r2SCAN predicts that an O atom (bonded to 3 Ga; 2.74 Å from the defect) at an O vacancy (charge 0; the missing O was bonded to 3 Ga; nearest metals Ga at 1.4 Å, Ga at 1.5 Å, Ga at 2.8 Å, Ga at 3.2 Å and Ga at 3.3 Å) in Ga2O3 with an amorphous structure (remark: such values missed their lab check; a learned potential made the glass) has an electric quadrupole coupling constant C_Q of the O-17 nucleus of 6.07 MHz and a quadrupolar asymmetry parameter η_Q of 0.35.
HISS + one-dimensional multiphonon theory with HSE06 coupling gives F_{O} in ordered Hf0.5Zr0.5O2 (space group Pc) (O site, 1 Hf + 2 Zr neighbours at a mean 2.11 Å, net moment 1 μB at charge 0 and 0 μB at charge -1) (remark: such values missed their lab check badly, and real capture can be far faster) a direct MPE electron capture cross section at 300 K (initial charge 0) of 1.1e-18 cm².